Simulation summary

formula; symmetry; theory; remark; enthalpy of formation [eV atom⁻¹]
SnGe3SeTe3; Cm; DFT-LDA; doubtful: it includes the strain energy of another functional's geometry; -0.14
Bi2 Br1 Gd1 O4; P4/mmm; DFT (PBE); -; -1.99
Ag4HfS4; I-42m; DFT (PBE); -; -0.53
HfWO5; Pm; DFT (PBEsol); -; -2.67
Ni2GaSb; Pmn21; vdW-DF-cx; doubtful: it includes the strain energy of another functional's geometry; -0.20
LaRh4Co3O12 (lanthanum rhodium cobalt oxide); Im-3; PBE+U; -; -1.57
ordered Zr0.125Ti0.875Si; Amm2; r²SCAN+rVV10; doubtful: it includes the strain energy of another functional's geometry; -0.54
orthorhombic NiGe; -; DFT-LDA; -; -0.31
Mo3 Se7 Te1 W1; P3m1; vdW-DF2; doubtful: it includes the strain energy of another functional's geometry; -0.29
Nb1 S4 Te4 W3; P3m1; DFT-LDA; doubtful: it includes the strain energy of another functional's geometry; -0.61
C1 Ge1 Si1 Sn1; R3m; rev-vdW-DF2; -; 0.20
O8 Si3 Zr1; P3m1; revPBE; doubtful: it includes the strain energy of another functional's geometry; -2.72
MgZn2O3; P21/m; DFT (PBE); -; -1.74
BaSc2TiO6 (barium scandium titanium oxide); R32; DFT-LDA; doubtful: it includes the strain energy of another functional's geometry; -3.35
LaTi2BiO6 (lanthanum titanium bismuth oxide); Cm; DFT (PBEsol); -; -2.69
Ge6 S1 Se2 Te3; C2/m; DFT-LDA; -; -0.14
V-W compound VW; R-3m; PW91; doubtful: it includes the strain energy of another functional's geometry; 0.29
F1 Mn3 Na1 O6; R-3; PBE+U; -; -1.83
Sn4SSe2Te; Pm; PET-OMAD-S (machine-learned potential); doubtful: it includes the strain energy of another functional's geometry; -0.39
B3 In1 Sb4; R3m; DFT (r2SCAN); -; 0.35
As3 Mn1 O13 Pb4; R3m; PBE+U; -; -1.63
CoFe; R-3m; PET-OMat-S (machine-learned potential); -; 0.06
As1 P1 Ru1; Pmn21; DFT (PBEsol); -; -0.55
C2 Hf1 Si1; R3m; DFT (PBE); doubtful: it includes the strain energy of another functional's geometry; -0.12